Simulation summary

crystal, space group, functional, remark, enthalpy of mixing ΔH_mix from the Fd-3m end members CaIn2O4 and CaIn2S4 [meV atom⁻¹]
Ca2 In4 O7 S1, R3m, LDA, doubtful: it includes the strain energy of another functional's geometry, 40.03